First-principles data

gas-phase dissociative electron attachment e⁻ + Hf(OMe)3 → Hf(OMe)2⁻ + OCH3 | CCSD(T)//ωB97X-D3(BJ) (remark: not checked against measurements) | thermochemical threshold at 0 K 4.68 eV
electron-induced dipolar dissociation of gaseous Ga(O2CH)2 into Ga(O2CH)⁺ and O2CH⁻ | CCSD(T)//ωB97X-D3(BJ) (remark: not checked against measurements) | thermochemical threshold at 0 K 8.26 eV
gas-phase dissociative electron attachment e⁻ + AlMe(NH2)2 → AlMe(NH2)⁻ + NH2 | r²SCAN-D4//ωB97X-D3(BJ) (remark: not checked against measurements) | thermochemical threshold at 0 K 3.58 eV
gas-phase dissociative electron attachment e⁻ + Ge(OH)(dmamp) → Ge(OH) + dmamp⁻, dmamp: 1-dimethylamino-2-methyl-2-propoxo | r²SCAN-D4//ωB97X-D3(BJ) (remark: not checked against measurements) | thermochemical threshold at 0 K 2.49 eV